r2SCAN+rVV10 run on Rh adatom on Cu(100) finished: adatom–surface-atom exchange energy = -0.686 eV
r2SCAN+rVV10 run on single Cu adatom on the Mo(110) surface alloy with 25 at.% Bi in the outermost layer (remark: the added element's arrangement is assumed) finished: adatom–surface-atom exchange energy = -0.835 eV
PBEsol run on single Mo adatom on the Ta(110) surface alloy with 25 at.% Cr in the outermost layer (remark: the added element's arrangement is assumed) finished: adatom–surface-atom exchange energy = 0.271 eV
RPBE run on a single Mo adatom on Co(0001) with Ti in a quarter of its top layer (remark: the added element's arrangement is assumed) finished: adatom–surface-atom exchange energy = 0.387 eV